First-principles data

| formula | case | functional | remark | result |
|---|---|---|---|---|
| gaseous LaCl2(NEt2) | name: dichloro(diethylamido)lanthanum | binary-encounter-Bethe (BEB) theory on Hartree-Fock orbitals with an ωB97M-V threshold | not checked against measurements | maximum total electron-impact ionization cross section 24.0 Å²; electron energy at the ionization cross section maximum 72 eV |
| gaseous Mo(C2H4)(CO)4 | name: tetracarbonyl(ethylene)molybdenum | binary-encounter-Bethe (BEB) theory on G0W0 levels//ωB97X-D3(BJ) | not checked against measurements | maximum total electron-impact ionization cross section 24.0 Å²; electron energy at the ionization cross section maximum 81 eV |
| gaseous Ge(SiMe3)Cl3 | name: trichloro(trimethylsilyl)germane | binary-encounter-Bethe (BEB) theory on G0W0 levels//ωB97X-D3(BJ) | this method missed its lab check | maximum total electron-impact ionization cross section 26.3 Å² |
| gaseous SnCl3(NHtBu) | name: (tert-butylamido)trichlorotin | binary-encounter-Bethe (BEB) theory on Hartree-Fock orbitals with an ωB97M-V threshold | this method missed its lab check | maximum total electron-impact ionization cross section 24.1 Å² |